Crystal  Symmetry  Case  Method  Result
Sn4Ag2HfCa  P4/mmm, no. 123  -1.5% uniaxial strain along [110]  PBE  D(E) averaged from about 0.2 eV below to about 0.2 eV above EF 0.417 states/eV per atom; energy relative to the unstrained structure 1.516 meV/atom; longitudinal stress in uniaxial tension (+) or compression (−) -1.355 GPa
Al7GaP8  R3m, no. 160  -1% biaxial strain in the (11-20) plane  PBEsol  orientationally averaged effective hole mass (harmonic average) 0.356 m_e; energy relative to the unstrained structure 2.303 meV/atom; average in-plane normal stress (+ tensile, − compressive) -1.777 GPa